Simulation summary

amorphous Al2O3 with 7.2 F per nm², Al atom (bonded to 3 Cl, and to F of the surface) of intact adsorbed AlCl3, coverage 0.90 per nm² by HSE06 ΔSCF on r2SCAN+rVV10 geometries (remark: its lab check passed, but had no case like this; one small patch, and a learned potential made the glass; the surface is metastable, as it has a lower form; a bond of the surface opens) => core-level Al 2p3/2 binding-energy shift (relative to the substrate's own line) 0.52 eV
CoSi2(111) (bare, Si-Co-Si termination), Al atom (bonded to O and 2 C, and to Co of the surface) of intact adsorbed AlMe2(OiPr), surface concentration Γ = 0.91 nm⁻² by PBEsol ΔSCF on r2SCAN+rVV10 geometries (remark: not checked against measurements; at best metastable, as a reacted form is lower) => core-level Al 2p3/2 binding-energy shift (relative to Al bonded to O and 2 C in gaseous AlMe2(OiPr), after adding the adsorbate-free surface's work function) -1.68 eV
Si(100)-(2×1) with two Cl atoms per dimer, one at each end, Al atom (in C2H6Al; bonded to 2 C, and to Cl of the surface) of reacted AlMe3 (split into C2H6AlCl (with Cl from the slab, with no bond to the surface) and CH3 (on Si)), surface concentration Γ = 0.85 nm⁻² by HSE06 ΔSCF on r2SCAN+rVV10 geometries (remark: not checked against measurements; other products may be lower) => core-level Al 2p3/2 binding-energy shift (relative to Al bonded to 3 C in gaseous AlMe3) 0.03 eV
pristine Cu(111), Al atom (bonded to Cl, and to 3 Cu of the surface) of intact adsorbed AlCl, surface concentration Γ = 1.14 nm⁻² by PBEsol ΔSCF on r2SCAN+rVV10 geometries (remark: not checked against measurements) => core-level Al 2p3/2 binding-energy shift (relative to Al bonded to Cl in gaseous aluminium monochloride, after adding the adsorbate-free surface's work function) -3.70 eV
pristine NiAl (110) facet, surface Al atom (bonded to 6 Ni and 3 Al, and to N of the adsorbate; 0.2 Å above the adsorbate-free surface's top heavy atom) beside intact adsorbed SiH2(NMe2)2, surface concentration Γ = 1.08 nm⁻² by r2SCAN ΔSCF on r2SCAN+rVV10 geometries (remark: its lab check passed, but had no case like this) => core-level Al 2p3/2 binding-energy shift (relative to the substrate's own line) 0.42 eV, initial-state part of the Al 2p3/2 shift (relative to the substrate's own line) 0.50 eV, final-state (screening) part of the Al 2p3/2 shift (relative to the substrate's own line) -0.08 eV
α-cristobalite SiO2(101) surface with 4.9 single silanol groups per nm², Al atom (in C2H6AlO; bonded to O and C, and to 2 O of the surface) of the adsorbed product of the step O-AlEt2* + H2O → O-AlEt(OH)* + C2H6 (earlier: AlEt3 monomer binds at O-H and loses Et as C2H6), surface concentration Γ = 0.61 nm⁻² by r2SCAN ΔSCF on r2SCAN+rVV10 geometries (remark: not checked against measurements; the product may have lower forms) => core-level Al 2p3/2 binding-energy shift (relative to Al bonded to 3 C in gaseous AlEt3) 0.63 eV, initial-state part of the Al 2p3/2 shift (relative to Al bonded to 3 C in gaseous AlEt3) 0.92 eV, final-state (screening) part of the Al 2p3/2 shift (relative to Al bonded to 3 C in gaseous AlEt3) -0.29 eV
bare (0001)-oriented β-Si3N4 surface, Al atom (bonded to 3 N of the surface) of reacted AlMe3 (split into Al (on N) and 3 × CH3 (on Si)), surface concentration Γ = 0.67 nm⁻² by HSE06 ΔSCF on r2SCAN+rVV10 geometries (remark: not checked against measurements; the surface is metastable, as it has a lower form; other products may be lower) => core-level Al 2p3/2 binding-energy shift (relative to Al bonded to 3 C in gaseous AlMe3) 0.99 eV
AlN(0001) with 75% NH2 and 25% NH3 on the top-layer Al sites, Al atom (bonded to O and 2 C, and to N of the surface) of intact adsorbed AlMe2(OiPr), surface concentration Γ = 1.00 nm⁻² by PBEsol ΔSCF on r2SCAN+rVV10 geometries (remark: its lab check passed, but had no case like this; the slab has an unscreened polarization field; the slab's own field lowers the top's lines by roughly 0.55 eV against the substrate's) => core-level Al 2p3/2 binding-energy shift (relative to the substrate's own line) -0.65 eV
pristine RuAl (110) facet, surface Al atom (bonded to 6 Ru and 4 Al, and to Br of the adsorbate; 0.1 Å below the adsorbate-free surface's top heavy atom; one of 2 alike) beside reacted SiBr4 (split into BrSi (on Ru), 2 × Br (on Al and Ru) and Br (on Ru)), surface concentration Γ = 1.00 nm⁻² by r2SCAN ΔSCF on r2SCAN+rVV10 geometries (remark: its lab check passed, but had no case like this; other products may be lower) => core-level Al 2p3/2 binding-energy shift (relative to the substrate's own line) 0.71 eV, initial-state part of the Al 2p3/2 shift (relative to the substrate's own line) 0.86 eV, final-state (screening) part of the Al 2p3/2 shift (relative to the substrate's own line) -0.15 eV